DFT results

With r2SCAN meta-GGA, we obtain for rhombohedral CTiZr in R3m a density of states within about 0.2 eV of the Fermi level of 0.572 states/eV per atom and a mean Fermi velocity of 3.240 10⁵ m/s.